Calculated properties

[r²SCAN] tetragonal BeZnSi2N4 (I-4, no. 82), (102) facet: E_surf = 2.51 J m⁻²
[r²SCAN] tetragonal BaNa2O (P4/nmm, no. 129), (001) facet: E_surf = 0.17 J m⁻²
[r2SCAN+rVV10] orthorhombic O2NbF6 (Immm, no. 71), (103) facet: E_surf = 0.07 J m⁻²
[r²SCAN] Ge7Se (P2/m), (100) surface: E_surf = 0.91 J m⁻²